{"compound": "MnCoB", "space_group": "Ima2", "method": "PBEsol", "density of states within about 0.4 eV of the Fermi level [states/eV per atom]": 0.965, "spin polarisation near the Fermi level [%]": 23.08, "shear modulus (Hill average) [GPa]": 145.9, "Young's modulus (Hill average) [GPa]": 372.0, "highest zone-centre vibration of the computed cell [cm⁻¹]": 582.7, "largest spin moment on one atom [μB]": 1.513}
{"compound": "Nb4Mn", "space_group": "I4/m", "method": "BEEF-vdW", "volume [Å³ per atom]": 17}